Relaxed structures from a DFT study of Pt(MeCp)Me3 adsorbed on bare anatase TiO2(101)

They can include metastable forms and reference structures, such as a clean host or a free molecule. Learned potentials proposed many of the starting structures, and made any amorphous part.

A slab (C9H16O96PtTi48), relaxed in r2SCAN+rVV10 with the first 36 atoms held:
170
Lattice="11.3252 0 0 0 10.2475 0 0 0 34" pbc="T T F"
O 3.773 1.525 5
O 7.548 1.525 5
O 11.323 1.525 5
O 1.885 6.649 5
O 5.661 6.649 5
O 9.436 6.649 5
O 1.886 3.627 5.66
O 5.661 3.627 5.66
O 9.436 3.627 5.66
O 3.773 8.751 5.66
O 7.548 8.751 5.66
O 11.323 8.751 5.66
Ti 3.774 3.12 5.878
Ti 7.549 3.12 5.878
Ti 11.324 3.12 5.878
Ti 1.886 8.243 5.878
Ti 5.661 8.243 5.878
Ti 9.436 8.243 5.878
Ti 3.773 0.345 6.408
Ti 7.548 0.345 6.408
Ti 11.323 0.345 6.408
O 3.773 5.083 6.402
O 7.548 5.083 6.402
O 11.323 5.083 6.402
Ti 1.885 5.469 6.408
Ti 5.66 5.469 6.408
Ti 9.435 5.469 6.408
O 1.886 10.207 6.402
O 5.661 10.207 6.402
O 9.436 10.207 6.402
O 3.773 2.171 7.378
O 7.549 2.171 7.378
O 11.324 2.171 7.378
O 1.886 7.295 7.378
O 5.661 7.295 7.378
O 9.436 7.295 7.378
O 1.886 5.042 8.449
O 9.435 5.041 8.45
O 5.661 5.042 8.451
O 3.773 10.161 8.456
O 7.548 10.163 8.453
O 11.324 10.163 8.452
Ti 3.774 1.662 9.321
Ti 7.548 1.668 9.322
Ti 11.323 1.669 9.321
Ti 1.886 6.795 9.32
Ti 5.661 6.794 9.321
Ti 9.436 6.795 9.321
O 1.887 2.067 9.372
O 5.66 2.067 9.372
O 9.436 2.069 9.37
O 3.773 7.194 9.371
O 7.548 7.195 9.37
O 11.323 7.195 9.37
O 3.774 3.565 9.937
O 7.548 3.565 9.94
O 11.324 3.565 9.939
O 1.886 8.688 9.949
O 5.661 8.688 9.949
O 9.436 8.688 9.948
Ti 1.888 3.949 9.986
Ti 5.659 3.95 9.989
Ti 9.436 3.951 9.988
Ti 3.774 9.071 10.004
Ti 7.548 9.075 9.994
Ti 11.323 9.075 9.992
O 3.775 0.605 10.848
O 7.549 0.609 10.845
O 11.322 0.608 10.844
O 1.888 5.735 10.843
O 5.659 5.734 10.844
O 9.436 5.733 10.842
O 1.888 3.53 11.95
O 5.66 3.529 11.955
O 9.435 3.53 11.956
O 3.773 8.642 11.977
O 0.001 8.651 11.964
O 7.545 8.651 11.965
Ti 3.775 0.175 12.815
Ti 7.548 0.186 12.816
Ti 11.322 0.186 12.815
Ti 1.886 5.318 12.804
Ti 5.66 5.315 12.809
Ti 9.435 5.315 12.809
O 1.887 0.57 12.858
O 5.66 0.569 12.864
O 9.436 0.572 12.861
O 3.773 5.699 12.869
O 7.548 5.703 12.858
O 11.323 5.704 12.856
O 3.774 2.068 13.427
O 7.549 2.068 13.43
O 11.323 2.068 13.426
O 9.435 7.193 13.438
Ti 1.888 2.463 13.466
Ti 5.659 2.467 13.478
Ti 9.436 2.47 13.478
O 1.886 7.188 13.458
O 5.661 7.188 13.454
Ti 3.774 7.586 13.525
Ti 7.548 7.594 13.492
Ti 11.322 7.594 13.49
O 1.876 4.221 14.336
O 5.669 4.222 14.343
O 9.436 4.224 14.346
O 3.774 9.347 14.362
O 7.55 9.351 14.357
O 11.323 9.352 14.356
O 1.887 1.974 15.41
O 5.662 1.976 15.425
O 9.435 1.976 15.428
O 7.556 7.104 15.438
O 11.306 7.106 15.437
O 3.781 7.094 15.477
Ti 1.892 3.821 16.353
Ti 5.658 3.817 16.378
Ti 9.433 3.808 16.386
O 3.774 4.212 16.35
O 7.55 4.198 16.38
O 11.32 4.201 16.377
Ti 0.001 8.934 16.4
Ti 3.774 8.927 16.401
Ti 7.546 8.933 16.402
O 1.884 9.325 16.39
O 5.663 9.325 16.4
O 9.438 9.325 16.401
Ti 1.891 1.038 16.914
Ti 5.658 1.04 16.931
Ti 9.436 1.032 16.93
Ti 7.55 6.154 16.938
Ti 11.318 6.153 16.933
Ti 3.774 6.151 17.017
O 3.772 0.538 17.149
O 1.875 5.653 17.133
O 0.001 0.53 17.164
O 7.549 0.532 17.159
O 9.434 5.644 17.163
O 5.67 5.65 17.154
O 1.887 2.646 17.776
O 5.65 2.646 17.796
O 9.447 2.636 17.804
O 0.008 7.757 17.812
O 3.766 7.792 17.83
O 7.549 7.757 17.811
H 3.657 4.371 18.81
H 0.175 4.271 18.941
H 3.504 6.087 19.443
C 3.748 5.043 19.668
H 0.189 1.78 19.817
C 0.29 4.513 19.988
H 4.774 4.997 20.033
H 2.819 2.026 20.138
H 0.663 6.732 20.071
C 0.543 5.792 20.59
H 4.375 2.71 20.651
C 11.217 2.096 20.817
H 10.143 1.917 20.915
C 3.325 2.596 20.92
C 0.189 3.542 21.017
Pt 2.365 4.414 21.063
H 0.406 1.477 21.553
H 3.251 2.076 21.877
C 0.606 5.601 21.988
C 0.411 4.207 22.262
H 4.729 4.333 22.278
H 4.019 5.957 22.404
C 3.808 4.888 22.455
H 0.796 6.369 22.722
H 0.376 3.747 23.237
H 3.426 4.636 23.445

A slab (C9H16O96PtTi48), relaxed in r2SCAN+rVV10 with the first 36 atoms held:
170
Lattice="11.3252 0 0 0 10.2475 0 0 0 34" pbc="T T F"
O 3.773 1.525 5
O 7.548 1.525 5
O 11.323 1.525 5
O 1.885 6.649 5
O 5.661 6.649 5
O 9.436 6.649 5
O 1.886 3.627 5.66
O 5.661 3.627 5.66
O 9.436 3.627 5.66
O 3.773 8.751 5.66
O 7.548 8.751 5.66
O 11.323 8.751 5.66
Ti 3.774 3.12 5.878
Ti 7.549 3.12 5.878
Ti 11.324 3.12 5.878
Ti 1.886 8.243 5.878
Ti 5.661 8.243 5.878
Ti 9.436 8.243 5.878
Ti 3.773 0.345 6.408
Ti 7.548 0.345 6.408
Ti 11.323 0.345 6.408
O 3.773 5.083 6.402
O 7.548 5.083 6.402
O 11.323 5.083 6.402
Ti 1.885 5.469 6.408
Ti 5.66 5.469 6.408
Ti 9.435 5.469 6.408
O 1.886 10.207 6.402
O 5.661 10.207 6.402
O 9.436 10.207 6.402
O 3.773 2.171 7.378
O 7.549 2.171 7.378
O 11.324 2.171 7.378
O 1.886 7.295 7.378
O 5.661 7.295 7.378
O 9.436 7.295 7.378
O 1.886 5.042 8.45
O 5.661 5.041 8.449
O 9.435 5.042 8.451
O 3.773 10.163 8.451
O 7.549 10.163 8.452
O 11.323 10.16 8.456
Ti 3.774 1.669 9.321
Ti 7.549 1.669 9.322
Ti 11.323 1.661 9.321
Ti 1.885 6.795 9.32
Ti 5.661 6.795 9.321
Ti 9.436 6.794 9.321
O 1.885 2.067 9.371
O 5.661 2.069 9.369
O 9.437 2.067 9.371
O 3.773 7.194 9.37
O 7.549 7.195 9.371
O 11.323 7.194 9.371
O 3.773 3.565 9.939
O 7.549 3.565 9.94
O 11.323 3.564 9.937
O 1.885 8.688 9.948
O 5.661 8.688 9.947
O 9.436 8.688 9.949
Ti 1.884 3.948 9.986
Ti 9.438 3.949 9.988
Ti 5.661 3.95 9.987
Ti 3.773 9.075 9.992
Ti 7.549 9.076 9.992
Ti 11.323 9.072 10.007
O 3.776 0.609 10.844
O 7.547 0.61 10.844
O 11.323 0.604 10.848
O 1.882 5.734 10.844
O 5.661 5.732 10.842
O 9.439 5.734 10.845
O 1.884 3.529 11.95
O 5.662 3.528 11.956
O 9.438 3.529 11.954
O 11.324 8.642 11.981
O 3.767 8.651 11.962
O 7.553 8.653 11.962
Ti 3.776 0.186 12.814
Ti 7.549 0.188 12.816
Ti 11.323 0.171 12.818
Ti 1.883 5.318 12.802
Ti 5.661 5.313 12.809
Ti 9.438 5.315 12.807
O 1.885 0.569 12.857
O 5.662 0.572 12.862
O 9.437 0.57 12.86
O 3.772 5.702 12.857
O 7.549 5.701 12.858
O 11.323 5.699 12.872
O 3.774 2.067 13.428
O 7.548 2.068 13.431
O 11.323 2.067 13.428
O 5.661 7.195 13.424
Ti 1.883 2.461 13.466
Ti 5.661 2.471 13.48
Ti 9.44 2.464 13.474
O 1.885 7.186 13.461
O 9.436 7.188 13.455
Ti 3.774 7.592 13.487
Ti 7.548 7.594 13.484
Ti 11.322 7.587 13.536
O 1.889 4.217 14.336
O 5.659 4.224 14.346
O 9.432 4.219 14.342
O 3.773 9.351 14.354
O 7.552 9.351 14.356
O 11.323 9.351 14.367
O 1.885 1.971 15.414
O 5.662 1.973 15.431
O 9.436 1.971 15.424
O 3.805 7.104 15.429
O 7.525 7.106 15.427
O 11.312 7.104 15.486
Ti 1.882 3.82 16.343
Ti 5.659 3.798 16.393
Ti 9.438 3.815 16.366
O 3.777 4.193 16.378
O 7.542 4.19 16.376
O 11.322 4.206 16.373
Ti 0.002 8.917 16.413
Ti 3.772 8.935 16.395
Ti 7.554 8.931 16.401
O 1.887 9.325 16.395
O 5.663 9.322 16.401
O 9.438 9.321 16.407
Ti 1.882 1.04 16.923
Ti 5.662 1.026 16.931
Ti 9.443 1.038 16.931
Ti 7.538 6.148 16.917
Ti 3.78 6.15 16.924
Ti -0.001 6.147 17.03
O 9.417 5.649 17.121
O 1.898 5.661 17.083
O 0.001 0.536 17.161
O 3.772 0.53 17.157
O 7.552 0.528 17.161
O 5.661 5.637 17.172
O 5.657 2.628 17.808
O 9.449 2.647 17.796
O 1.877 2.651 17.783
O 7.555 7.744 17.805
O 0.013 7.782 17.845
O 3.768 7.755 17.802
H 0.17 4.08 18.992
H 2.813 4.359 19.412
C 0.141 5.01 19.546
H 3.271 6.087 19.573
H 9.268 5.432 19.748
C 2.705 5.26 20.017
C 10.281 5.69 20.01
C 1.272 5.651 20.162
C 10.679 6.752 20.845
C 0.783 6.723 20.95
H 3.163 5.066 20.988
H 9.78 2.691 21.192
H 10.023 7.47 21.312
H 1.393 7.423 21.5
H 1.669 2.804 21.786
Pt 11.242 4.731 21.872
C 9.871 3.224 22.141
H 8.908 3.661 22.409
C 1.337 3.443 22.607
H 10.177 2.528 22.92
H 2.179 4.032 22.977
H 0.961 2.819 23.417
C 10.875 5.168 23.843
H 9.934 5.717 23.904
H 0.365 5.787 24.22
H 10.801 4.264 24.445
